trigonal O8 U3 (P3̄1m, #162) / HSE12s (remark: doubtful: it includes the strain energy of another functional's geometry) / relative total energy (Cmmm phase taken as zero) 370.1 meV atom⁻¹